Calculated properties

Task: estimate the LC-ωPBE-D3(BJ)/SMD//B3LYP-D4 result for the aqueous hydrolysis of the Si-O bond of SiF<sub>3</sub>-OPO(OH)<sub>2</sub> (a cluster model of phosphosilicate glass) assisted by H<sub>3</sub>PO<sub>4</sub> (3 further explicit waters, etchant at 1 mol/L, associative path) (remark: this method missed its lab check).
Answer: Gibbs energy barrier at 25 °C (largest rise from the reactants or any minimum reached first, even off the path) 47.3 kJ/mol and log10 of the Eyring rate per bond in s⁻¹ (25 °C, 1 mol/L of etchant) 4.5

Q: What does DFT-r2SCAN give for a Ga atom (with a share of the trapped electrons; neighbours O at 1.91, 1.92 and 1.94 Å; nearest metal Ga at 2.51 Å; 1.6 Å from the defect) at an O vacancy (charge 0; the missing O was bonded to 2 Ga and 1 Zn; nearest metals Ga at 1.5 Å, Ga at 1.6 Å, Zn at 3.3 Å, Ga at 3.3 Å and Ga at 3.5 Å) in amorphous GaZnO_x (Ga/Zn = 2/1) (remark: such values missed their lab check; a learned potential made the glass)?
A: The quadrupole coupling C_Q of ⁷¹Ga is -18.1 MHz and the field-gradient asymmetry η is 0.28.

Task: estimate the HSE06 on r2SCAN+rVV10 geometries result for a free-standing Hf<sub>0.5</sub>Zr<sub>0.5</sub>O<sub>2</sub> slab (parent phase: antipolar orthorhombic Pbca, orientation: (100), cation layers: 6) (indexed on a 10.0 × 5.2 × 5.1 Å cell, Hf and Zr in alternate planes, with 1 × (O replaced by 2 Cl) on each face per 27 Å² cell) (remark: this method missed its lab check; the k-mesh can miss a band edge).
Answer: ionisation energy (from the bulk band edge, mean of both faces) 9.77 eV

Q: What does HSE06 on r2SCAN geometries give for an O atom (bonded to 4 Zn; 3.85 Å from the defect) at interstitial H (charge -1; as a hydroxyl; nearest metals Zn at 2.3 Å, Zn at 2.3 Å, Zn at 2.5 Å, Zn at 2.5 Å and In at 2.6 Å) in amorphous In-Zn oxide (In:Zn = 1:5) (remark: such values missed their lab check; a learned potential made the glass; it may ionize in a larger cell; metals trap two of the electrons, and in HSE06 such forms are almost never as stable as charge +1)?
A: The quadrupole coupling C_Q of ¹⁷O is 4.35 MHz.